Simulation summary

r2SCAN meta-GGA run on K3O6Os2Rb in P-3, 189Os nuclear gamma resonance (NGR) spectrum finished: quadrupole coupling (Os) = 4.67 mm/s, field gradient Vzz (Os) = 6.56 ×10²¹ V/m², field gradient's asymmetry (Os) = 0.00
r2SCAN meta-GGA run on Li3O4Os in P2/c, 189Os nuclear gamma resonance (NGR) spectrum finished: quadrupole coupling (Os) = 3.40 mm/s, field gradient Vzz (Os) = 4.77 ×10²¹ V/m², field gradient's asymmetry (Os) = 0.02
r2SCAN meta-GGA run on O6Os2Rb beta-pyrochlore, 189Os nuclear gamma resonance (NGR) spectrum finished: quadrupole coupling (Os) = -6.07 mm/s, field gradient Vzz (Os) = -8.52 ×10²¹ V/m², field gradient's asymmetry (Os) = 0.27
r2SCAN meta-GGA run on K2O6OsSr in I4/m, 189Os nuclear gamma resonance (NGR) spectrum finished: quadrupole coupling (Os) = 0.85 mm/s, field gradient Vzz (Os) = 1.19 ×10²¹ V/m², field gradient's asymmetry (Os) = 0.00
r2SCAN meta-GGA run on NaO4OsRb in I-4, 189Os nuclear gamma resonance (NGR) spectrum finished: quadrupole coupling (Os) = 17.41 mm/s, field gradient Vzz (Os) = 24.4 ×10²¹ V/m², field gradient's asymmetry (Os) = 0.00
r2SCAN meta-GGA run on LaO6OsSr2 in P2_1/c, 189Os nuclear gamma resonance (NGR) spectrum finished: quadrupole coupling (Os) = 1.55 mm/s, field gradient Vzz (Os) = 2.17 ×10²¹ V/m², field gradient's asymmetry (Os) = 0.64
r2SCAN meta-GGA run on erlichmanite (OsS2), 189Os nuclear gamma resonance (NGR) spectrum finished: quadrupole coupling (Os) = -5.57 mm/s, field gradient Vzz (Os) = -7.82 ×10²¹ V/m², field gradient's asymmetry (Os) = 0.00
r2SCAN meta-GGA run on Na2NiO6Os in P2_1/c, 189Os nuclear gamma resonance (NGR) spectrum finished: quadrupole coupling (Os) = 0.59 mm/s, field gradient Vzz (Os) = 0.83 ×10²¹ V/m², field gradient's asymmetry (Os) = 0.37
r2SCAN meta-GGA run on O6OsPbTl2 in R-3, 189Os nuclear gamma resonance (NGR) spectrum finished: quadrupole coupling (Os) = -1.09 mm/s, field gradient Vzz (Os) = -1.53 ×10²¹ V/m², field gradient's asymmetry (Os) = 0.00
r²SCAN+rVV10 run on Br3La6Os2Pt in C2/m, 189Os nuclear gamma resonance (NGR) spectrum finished: quadrupole coupling (Os) = -12.47 mm/s, field gradient Vzz (Os) = -17.5 ×10²¹ V/m², field gradient's asymmetry (Os) = 0.01
r2SCAN meta-GGA run on C6Mn2N6Os in P-31m, 189Os nuclear gamma resonance (NGR) spectrum finished: quadrupole coupling (Os) = -6.57 mm/s, field gradient Vzz (Os) = -9.23 ×10²¹ V/m², field gradient's asymmetry (Os) = 0.00
r2SCAN meta-GGA run on Cd2K3O6Os in C2/m, 189Os nuclear gamma resonance (NGR) spectrum finished: quadrupole coupling (Os) = 3.02 mm/s, field gradient Vzz (Os) = 4.25 ×10²¹ V/m², field gradient's asymmetry (Os) = 0.26
r²SCAN+rVV10 run on TlOsOCl4 in C2/m, 189Os Mössbauer spectrum finished: quadrupole coupling (Os) = -26.17 mm/s, field gradient Vzz (Os) = -36.7 ×10²¹ V/m², field gradient's asymmetry (Os) = 0.13
r2SCAN meta-GGA run on Ge10Os4Y5 in P4/mbm, 189Os nuclear gamma resonance (NGR) spectrum finished: quadrupole coupling (Os) = -6.64 mm/s, field gradient Vzz (Os) = -9.32 ×10²¹ V/m², field gradient's asymmetry (Os) = 0.85
r2SCAN meta-GGA run on Cs2O6OsRb3 in C2/m, 189Os nuclear gamma resonance (NGR) spectrum finished: quadrupole coupling (Os) = 14.25 mm/s, field gradient Vzz (Os) = 20.0 ×10²¹ V/m², field gradient's asymmetry (Os) = 0.11
r2SCAN meta-GGA run on La2OsO5 in I4/m, 189Os Mössbauer spectrum finished: quadrupole coupling (Os) = 54.07 mm/s, field gradient Vzz (Os) = 75.9 ×10²¹ V/m², field gradient's asymmetry (Os) = 0.00